According to r²SCAN, the Pd(C) defect in C (space group Fd3̄m) (q = +1, 1 unpaired spin) (remark: rough, as its spin state depends on the k-points) has a distance from Pd to C (the 4 nearest C) of 1.86 Å and a stretching force constant between Pd and C (the 4 nearest C) of 25.9 eV/Å².